According to r²SCAN, V(Ge)[0] (site 8 of 8) in Sn3SiGe4 (space group Cm, #8) (48-atom cell) (remark: doubtful: a label or description may not fit the structure that was computed) has a mean outward shift of the defect site's first shell of neighbours of -0.493 Å.
At the HSE level, a HgCd2MgTe4(11-20) slab (space group R3m, #160) (9.2 Å film) shows an ionization potential of 5.77 eV.
According to r²SCAN, a CuZr4C2N(11-20) slab (space group R-3m, #166) (6.6 Å film) has a density of states within about 0.2 eV of the Fermi level of 0.501 states/eV per atom.
At the GGA-PBEsol level, Al(Pt) (site 3 of 3) in CuPt3La4 (space group Pmm2, #25) (1 in 12) shows a density of states within about 0.4 eV of the Fermi level of 0.798 states/eV per atom.
At the BEEF-vdW level, a WFr2Br6(111) slab (space group Fm-3m, #225) (6.2 Å film) shows a density of states within about 0.2 eV of the Fermi level of 1.702 states/eV per atom.
According to HISS, the (11-20) surface of YAgAl4Ge2 (space group R-3m) (4.2 Å film) (remark: doubtful: it includes the strain energy of another functional's geometry) has a surface energy of 1.03 J/m².
According to HISS, a ReTl2Cl6(111) slab (space group Fm-3m, #225) (22.5 Å film) (remark: not the ground state) has an ionization potential of 7.47 eV.
According to GLLB-SC, TiP2S6 (space group R3, #146) has a mean electron effective mass of 1.87 electron masses.